When an In atom (in C2H6In; bonded to 2 C, and to Cl of the surface) of reacted InMe3 (split into C2H6ClIn (with Cl from the slab, with no bond to the surface) and CH3 (on Si)) on Cl/Si(111) (1 ML, one Cl on each top Si) (adsorbate coverage of 0.87 per nm²) is calculated with r2SCAN ΔSCF on r2SCAN+rVV10 geometries (remark: not checked against measurements; other products may be lower), the core-level In 3d5/2 binding-energy shift (relative to In bonded to 3 C in gaseous InMe3) is -0.29 eV, the initial-state part of the In 3d5/2 shift (relative to In bonded to 3 C in gaseous InMe3) is 0.89 eV and the final-state (screening) part of the In 3d5/2 shift (relative to In bonded to 3 C in gaseous InMe3) is -1.18 eV.
We ran r2SCAN+rVV10 on monoclinic Hf0.5Zr0.5O2, space group P21/c, doped with nickel (9.38% of cation sites) and containing 4.69% compensating oxygen vacancies (no applied stress, one SQS realization with cell contents Zr15Hf14Ni3O61) (remark: not checked against measurements) and found that its Hill bulk modulus is 197 GPa and its Hill shear modulus is 86 GPa.
We ran PBE0-D3(BJ)/SMD//B3LYP-D4 on the aqueous SiH(SiH3)2-GeH3 + HF reaction (Si–Ge cleavage, SiGe cluster model) (3 added explicit waters, c(etchant) = 1 mol/L, along the associative path) (remark: this method missed its lab check; in ωB97M-V/SMD it lies below a neighboring minimum, so is no barrier from that side) and found that its Gibbs energy of the first transition state relative to the separated reactants (Si-F forms and 2 H transfers, 25 °C) is 75.9 kJ/mol and its Gibbs energy of the third transition state relative to the separated reactants (H transfer, 25 °C) is 109.1 kJ/mol.
We ran ωB97M-V//ωB97X-D3(BJ) on the gas-phase dissociative ionization e⁻ + ZrCp(NMe2)3 → ZrCp(NMe2)2⁺ + NMe2 + 2 e⁻ (remark: not checked against measurements) and found that its thermochemical threshold energy at 0 K is 8.80 eV.
We ran rev-vdW-DF2//r2SCAN+rVV10 on the reaction Ru(dmbd)(CO)3 → Ru(dmbd)(CO)2* + CO (Ru(dmbd)(CO)3 = tricarbonyl(2,3-dimethylbutadiene)ruthenium) on a-HfO2 with a surface OH coverage of 6.7 per nm² (1.19 nm² surface unit cell) (remark: not checked against measurements; one patch of a glass that a learned potential made; other bonds change too) and found that its reaction energy (from the separated reactants to the adsorbed products) is 0.63 eV, its reaction energy (from the separated reactants to the separated products) is 0.81 eV and its desorption energy of the gaseous product is 0.18 eV.
When the reaction SiH2N(C(CH3)(NCH3))(CH3)* → Me-amd* + SiH2* on Cu(111) (Me-amd: N,N'-dimethylacetamidinate) is calculated with harmonic transition-state theory on rev-vdW-DF2 (remark: this method missed its lab check on barriers), the log10 of the forward rate constant in s⁻¹ (200 °C) is 4.8, the log10 of the forward rate constant in s⁻¹ (300 °C) is 6.1, the log10 of the forward rate constant in s⁻¹ (400 °C) is 7.0 and the log10 of the backward rate constant in s⁻¹ (300 °C, per site at unit coverages) is 10.5.
We ran rev-vdW-DF2 on solid C12H28GeN2S3 (SMILES CN(C)CC(C)(C)[S][Ge]1([S-])[S]C(C)(C)C[N+]1(C)C) (4 formula units per primitive cell of the P21/c molecular crystal) and found that its density is 1.451 g/cm³ and its lattice constant along the unique axis is 18.998 Å.
When a supported Ir4 cluster on the bare (10-10) facet of ZnO in the wurtzite (B4) structure (best structure from the search, no reaction with the substrate) is calculated with r2SCAN+rVV10 (remark: this method missed its lab check; rests on an intact structure that is metastable against reacting with the surface; the flat form isn't level), the binding energy per atom against isolated adatoms (positive if bound) is 2.07 eV, the energy to detach one atom as an isolated adatom is 2.73 eV, the energy per atom relative to the bulk metal is 2.75 eV, the binding energy per atom against free atoms (positive if bound) is 4.83 eV and the energy to split into adsorbed clusters of 2 and 2 atoms is 3.03 eV.